Compound & Symmetry & Theory & Result \\
\hline
Hg2ZnIn6P5S4 & I-4m2 & r2SCAN+rVV10, with independent particles & film extinction coefficient at 193 nm 2.16; film refractive index at 193 nm 1.68; thickness for OD 3 at 193 nm 50 nm \\
SiSe2 & I-4 & r2SCAN with the gap of HSE06, with independent particles & film extinction coefficient at 193 nm 1.21; film refractive index at 193 nm 2.20 \\
CdIn2SnN4 & Pmn2_1 & r2SCAN+rVV10 with the gap of HSE06, with independent particles & film extinction coefficient at 193 nm 1.15; film refractive index at 193 nm 2.12 \\
LiPt2Sn3 & P6_3/mmc & r2SCAN, with independent particles & film extinction coefficient at 193 nm 2.21; film refractive index at 193 nm 1.33; thickness for OD 3 at 193 nm 50 nm \\
Ru2TiSb & I4/mmm & r2SCAN+rVV10, with independent particles & film extinction coefficient at 193 nm 2.08; film refractive index at 193 nm 1.86; thickness for OD 3 at 193 nm 51 nm \\
RuBe3 & I4/mmm & r2SCAN, with independent particles & film extinction coefficient at 193 nm 2.25; film refractive index at 193 nm 2.13; thickness for OD 3 at 193 nm 47 nm \\
TaNb2O3 & P4/mmm & r2SCAN, with independent particles & film extinction coefficient at 193 nm 1.60; film refractive index at 193 nm 1.71; thickness for OD 3 at 193 nm 67 nm \\
ReOs2Al3Ge2 & P4/mmm & r2SCAN, with independent particles & film extinction coefficient at 193 nm 2.88; film refractive index at 193 nm 2.81; thickness for OD 3 at 193 nm 35 nm \\